First-principles data

[RPBE ΔSCF on r2SCAN+rVV10 geometries] clean (110) surface of NiAl, surface Ni atom (bonded to 6 Al and 4 Ni, and to Al of the adsorbate; 0.2 Å below the adsorbate-free surface's top heavy atom) beside intact adsorbed AlMe2Cl, adsorbed at a surface density of 1.08 × 10¹⁴ per cm² (remark: its lab check passed, but had no case like this): core-level Ni 2p3/2 binding energy (from the Fermi level, calibrated to one measured line) = 852.96 eV, core-level Ni 2p3/2 binding-energy shift (relative to the substrate's own line) = 0.09 eV